HSE06 predicts that Tl3InF6 (Fm-3m) has a formation energy of -2.12 eV atom⁻¹. vdW-DF-cx gives MgAl2H8 (C2/m) a net spin moment of 0.00 μB/atom. r2SCAN gives Mn<sub>4</sub>PdZn (P4/mmm) a highest magnetic moment on any atom of 3.87 μB, a volume magnetization μ<sub>0M</sub> of 0.00 T, an absolute DOS spin polarization at E<sub>F</sub> of 0.0 % and an E(lowest non-FM order) − E(FM) of -252 meV per magnetic atom. r2SCAN predicts that SrFe<sub>2</sub>O<sub>2</sub>S<sub>2</sub> (P-3m1) has a formation energy of -1.55 eV atom⁻¹.